formula	symmetry	case	method	frequency below which heat is carried (50%) [cm-1]	frequency below which heat is carried (90%) [cm-1]
SnCr4S8	F-43m	at T = 600 K	r²SCAN	55	113
Ta3GdO9	C2/m	at T = 600 K	r²SCAN	65	392
La6Sb4O12Te3	Fd-3m	at T = 600 K	r²SCAN	32	82
Si7C	P-43m	at T = 600 K	r²SCAN	118	214
Sr2Pd3O8	C2/m	at 300 K	r²SCAN	61	183
AuY3O6	P-1	at T = 300 K	r²SCAN	55	178
Au3FeO6	C2/m	at T = 300 K	r2SCAN+U	67	147
WMoS4	P-6m2	at 300 K	r2SCAN+rVV10	106	154
IrMgBiO6	P-31c	at T = 300 K	r²SCAN	72	164
Sm3MnGaS7	P63	at 600 K	r²SCAN	35	74
FeScIn2O6	R3	at 600 K	r2SCAN+U	68	164
CoLi2GeS4	Pc	at T = 600 K	r²SCAN	47	109
K2Te3	Pnma	at T = 300 K	r2SCAN+rVV10	25	55
PtCu2Ho2Ba3O10	C2/m	at T = 600 K	r²SCAN	48	193
MgCuO2	I4_1/amd	at T = 600 K	r²SCAN	79	359
La2Cl5	P21/m	at 600 K	r2SCAN+rVV10	40	89
RbSb2	C2/m	at 300 K	r2SCAN+rVV10	30	74
SrMgSi	Pnma	at 600 K	r²SCAN	52	165
MnSr3N3	Cmcm	at T = 300 K	r²SCAN	50	150
AuO	C2/c	at T = 300 K	r²SCAN	63	161
SnCa2SrSe4	P2/m	at T = 300 K	r2SCAN+rVV10	45	138
marcasite-type FeP2	Pnnm	at 600 K	r²SCAN	203	335
Mo3WSe8	P-6m2	at T = 300 K	r2SCAN+rVV10	69	121
LaKTe2	R-3m	at T = 300 K	r2SCAN+rVV10	49	98